Task: estimate the PBE result for BaAg₂In (R-3m).
Answer: formation energy from the elements -0.30 eV per atom